Calculated properties

## TaW5Mo2 (Pbam), neutral V_Ta, periodic cell with 32 atoms
PBEsol results
density of states within about 0.4 eV of the Fermi level: 0.578 states/eV per atom

## Nb6MnAl (Pm-3)
r2SCAN results
density of states within about 0.4 eV of the Fermi level: 0.682 states/eV per atom

## Sc3Zn7Ga2 (C2/m)
r2SCAN results
density of states within about 0.4 eV of the Fermi level: 0.572 states/eV per atom

## Hf3ZrO (P1), neutral Zr vacancy (13-fold site), 30-atom cell
r2SCAN results
density of states within about 0.4 eV of the Fermi level: 0.632 states/eV per atom